First-principles data

According to r2SCAN+rVV10, RbGeI3 in Pna21 has an occupied I 5p band center relative to the valence band maximum of -2.20 eV.